Q: What does PBEsol give for a (21-30)-oriented surface of Ir2 Sb3 in P63/mmc, No. 194?
A: The surface energy is 0.81 J/m².

Q: What does PBEsol give for the (310) surface of Mo3Re4Al in Im-3m?
A: The surface energy is 3.53 J/m².

Task: estimate the r2SCAN+rVV10 result for In4 Sn1 in R-3m, No. 166.
Answer: net magnetic moment 0.00 μB per atom

Q: What does r²SCAN give for O2 Si1 in P6122, No. 178?
A: The density is 2.20 g/cm³.
In experiments on O2 Si1 (amorphous, fused quartz glass), the density is 2.2 g/cm³ (293 K).

Q: What does r2SCAN+rVV10 give for Be1 Hg4 Se5 in I-4, No. 82?
A: The density is 7.70 g/cm³, the energy above competing phases is 35 meV/atom and the cohesive energy is 2.38 eV/atom.

Task: estimate the optB86b-vdW result for Ba4CuGaN4 in Cmmm.
Answer: formation energy -0.57 eV per atom

Q: What does DD-r2SCANH with spin-orbit coupling give for WBSe3 in P-3m1?
A: The calculated band gap is 1.60 eV.

Task: estimate the r²SCAN result for B4As3P in P-4m2 (temperature: 300).
Answer: lattice thermal conductivity in its best direction at 300 K by the Boltzmann equation in r2SCAN 474.57 W/(m K), mean lattice thermal conductivity with one isotope of each element at 300 K by the Boltzmann equation in r2SCAN 435.02 W/(m K), share of the heat-carrying phonons' scattering that is by four-phonon collisions at 300 K by the Boltzmann equation in r2SCAN 8.0 %, free path beyond which half of the heat is carried at 300 K by the Boltzmann equation in r2SCAN 611.0 nm, lattice thermal conductivity along a at 300 K by the Boltzmann equation in r2SCAN 474.57 W/(m K) and lattice thermal conductivity along b at 300 K by the Boltzmann equation in r2SCAN 474.57 W/(m K)

Q: What does the bands' velocities (r2SCAN, with PBEsol's spin-orbit correction) give for N4 Ta1 Ti3 in Pm-3m, No. 221?
A: The plasma energy in r2SCAN, with any correction for spin-orbit coupling is 8.49 eV.

Task: estimate the PBEsol result for a (111)-oriented surface of Nb2 W1 Zr1 in Fm-3m, No. 225.
Answer: work function 3.54 eV

Task: estimate the r²SCAN result for Ti1 Zr1 in P-6m2, No. 187.
Answer: net magnetic moment 0.04 μB per atom

Q: What does Boltzmann equation in r2SCAN give for Mo2 O7 Sr1 in P21/c, No. 14 (temperature: 300)?
A: The mean lattice thermal conductivity in r2SCAN at 300 K is 0.77 W/(m K), the lattice thermal conductivity in its worst direction at 300 K by the Boltzmann equation in r2SCAN is 0.63 W/(m K), the ratio of the best direction's lattice thermal conductivity to the worst's at 300 K by the Boltzmann equation in r2SCAN is 1.45, the mean width of the phonons, as a share of their frequency, at 300 K by the Boltzmann equation in r2SCAN is 6.99 % and the share of the lattice thermal conductivity that is tunnelling between modes at 300 K by the Boltzmann equation in r2SCAN is 54.14 %.

Task: estimate the r²SCAN result for Ca1 Nb4 O8 in Cm, No. 8.
Answer: shear modulus 98 GPa and Young's modulus 249 GPa

Q: What does r2SCAN+rVV10 give for a (112)-oriented surface of K1 Te4 Y1 in P4/nbm, No. 125 (remark: may be polar)?
A: The surface energy is 0.50 J/m².

Q: What does r2SCAN+rVV10 give for a (511)-oriented surface of As1 In3 Te3 in Cm, No. 8?
A: The surface energy is 0.51 J/m².

Task: estimate the PBEsol result for Ho4 Sb3 in I4/mmm, No. 139.
Answer: bulk modulus 68 GPa